Simulation summary

[PBE] RuCuAl2 in Cmme, +4.5% shear strain between [010] and [001]: mean distance to the nearest neighbour = 2.555 Å, shortest distance from Ru to its first shell of neighbours = 2.568 Å, longest distance from Ru to its first shell of neighbours = 3.187 Å
[LDA] ZnSiN₂ in R3m, same cell size and shape as ZnGeN₂: mean distance to the nearest neighbour = 1.809 Å, mean distance from the Si site to its 4 nearest neighbours = 1.864 Å
[LDA] ordered In₀.₄Al₀.₆As in R3m, under biaxial strain of +3% in the (0001) plane, other dimensions fixed: mean distance to the nearest neighbour = 2.515 Å, shortest distance from Al to its first shell of neighbours = 2.453 Å, longest distance from Al to its first shell of neighbours = 2.547 Å
[PBEsol] In₂Sb₂AlP₅ in Cm, same cell size and shape as In₂Ga₂AlP₅: mean distance to the nearest neighbour = 2.423 Å, mean distance from the Sb site to its 4 nearest neighbours = 2.627 Å